First-principles data

SrRhSn2 in #63 by DFT (r2SCAN) → n(Rh 4d) per atom summed over filled states 8.6, occupied Rh 4d band center relative to the Fermi level -2.34 eV, n(Sn 5s) per atom summed over filled states 1.5, occupied Sn 5s band center relative to the Fermi level -7.47 eV, n(Sn 5p) per atom summed over filled states 2.9, occupied Sn 5p band center relative to the Fermi level -2.79 eV
La3Fe2Si4 in #12 by DFT (r2SCAN) → n(La 5d) per atom summed over filled states 2.3, occupied La 5d band center relative to the Fermi level -2.38 eV, n(La 4f) per atom summed over filled states 0.2, occupied La 4f band center relative to the Fermi level -1.71 eV, n(Fe 3d) per atom summed over filled states 6.7, occupied Fe 3d band center relative to the Fermi level -2.47 eV
Gd5O4(TeO3)2I3 in #12 by DFT (r2SCAN) → n(Gd 5d) per atom summed over filled states 1.2, occupied Gd 5d band center relative to the valence band maximum -3.19 eV, n(Gd 4f) per atom summed over filled states 7.1, occupied Gd 4f band center relative to the valence band maximum -3.35 eV, n(Te 5s) per atom summed over filled states 1.3, occupied Te 5s band center relative to the valence band maximum -9.11 eV
Cd2PdNpO6 in C2/m by r2SCAN+U → n(Cd 4d) per atom summed over filled states 9.9, occupied Cd 4d band center relative to the valence band maximum -7.44 eV, n(Pd 4d) per atom summed over filled states 8.5, occupied Pd 4d band center relative to the valence band maximum -1.67 eV, n(Np 6d) per atom summed over filled states 1.7, occupied Np 6d band center relative to the valence band maximum -4.34 eV
SrCo2AsP in #107 by DFT (r2SCAN) → n(P 3p) per atom summed over filled states 4.0, occupied P 3p band center relative to the Fermi level -4.41 eV
MoPt9In2 in #123 by DFT (r2SCAN) → n(Mo 4d) per atom summed over filled states 5.0, occupied Mo 4d band center relative to the Fermi level -3.63 eV, n(Pt 5d) per atom summed over filled states 9.0, occupied Pt 5d band center relative to the Fermi level -3.53 eV, n(In 5s) per atom summed over filled states 1.2, occupied In 5s band center relative to the Fermi level -6.62 eV
Cs2NbI5Br in #107 by r2SCAN+rVV10 → n(Cs 5p) per atom summed over filled states 6.0, occupied Cs 5p band center relative to the valence band maximum -8.16 eV, n(Nb 4d) per atom summed over filled states 3.8, occupied Nb 4d band center relative to the valence band maximum -2.99 eV, n(I 5p) per atom summed over filled states 5.4, occupied I 5p band center relative to the valence band maximum -2.22 eV
KFeInH6 in #149 by DFT (r2SCAN) → n(K 3p) per atom summed over filled states 6.0, occupied K 3p band center relative to the valence band maximum -14.28 eV, n(Fe 3d) per atom summed over filled states 7.2, occupied Fe 3d band center relative to the valence band maximum -0.89 eV, n(In 5s) per atom summed over filled states 1.0, occupied In 5s band center relative to the valence band maximum -6.10 eV